According to GGA-PBE, Al_Ge (site 2 of 9) in ordered Si0.75Ge2.25N4 [No. 1] (site fraction 1/9) has a substitution energy E_sub of -0.98 eV.
At the GFN1-xTB (tight binding) level, P substituting for Se (site 1 of 3) in TiMoSSe3 [P3m1] (1 in 12) (remark: doubtful: it relaxed to a cell whose proportions differ from the given one's by over 8%) shows an average DOS within approximately ±0.4 eV of the Fermi level of 0.467 states/eV per atom.
According to GGA-PBEsol, O6PbSrTiZr [No. 25] (remark: doubtful: the cell and its end members may not have kept one structure) has a ΔH_mix relative to Pb2ZrTiO6 (P4mm) and Sr2ZrTiO6 (P4mm) of 1.975 meV per atom.
At the PET-OMAD-S (machine-learned potential) level, the (010) facet of O5TaV [No. 11] (film thickness 7.5 Å) shows a surface energy γ of 0.56 J/m^2.
At the GGA-PBE level, the (001) surface of Ta3GeSi5 [C2] (6.6 Å film) shows a surface energy γ of 2.34 J/m^2.
At the GGA-PBEsol level, CuAu-ordered GaSb0.5As0.5 shows a shear modulus (VRH average) of 35.20 GPa, a VRH Young's modulus of 88.31 GPa, a ΔH_mix relative to GaSb (F-43m) and GaAs (F-43m) of 31.08 meV per atom, a polycrystalline P-wave velocity of 4.425 km s⁻¹, a S-wave velocity of the polycrystalline material of 2.540 km s⁻¹ and a Θ_D (elastic) of 285.1 K.
At the SevenNet-l3i5 (machine-learned potential) level, LaPt2Zn3 [No. 191] shows a bulk modulus B_0 of 119 GPa.
According to GGA-PBEsol, a two-dimensional structure of ordered HfS0.75Te0.25Se (remark: doubtful: the gap is so narrow that the bands may be crossed or inverted) has a calculated bandgap energy of 0.11 eV.
According to PET-OMat-S (machine-learned potential), neutral V_N (next to 3 Hf and 3 Nb) in CHf3N4Nb2 [No. 166] (40-site supercell, all Δμ = 0 relative to the elemental phases) has an E_f of 2.32 eV.
According to LDA, the (010) facet of ordered Sn0.5Si0.5O2 [No. 65] (film thickness 12.9 Å) has an IP of 7.59 eV.
At the PW91 level, the (110) facet of AgBa2Sb [No. 225] (film thickness 8.7 Å) shows a conduction band minimum below the vacuum level of 2.78 eV.
According to PBE+D3(BJ), Ba substituting for Rb in RbCl [R-3m] (under +1% of biaxial strain in the (111) plane, 25% Ba) (remark: doubtful) has a cell spin magnetic moment of 0.280 Bohr magnetons and a highest spin moment of any atom of 0.042 Bohr magnetons.
According to r²SCAN, the (110) facet of half-Heusler NbRuSb (film thickness 6.6 Å) has a surface energy γ of 1.99 J/m^2.
At the optB88-vdW level, Ga2YInAl2N6 [Cm] shows a formation energy of -0.87 eV/atom.
According to GGA-PBEsol, the (100) surface of YMnSi [P4/nmm] (3.9 Å film) (remark: doubtful) has an average DOS within approximately ±0.2 eV of the Fermi level of 0.548 states/eV per atom and a spin polarization near the Fermi level of -31.25 %.
According to GGA-PBE, Y_Zr in ordered Hf0.5Zr0.5O2 [No. 50] (site fraction 1/4) has a cell spin magnetic moment of 0.979 Bohr magnetons and a highest spin moment of any atom of 0.068 Bohr magnetons.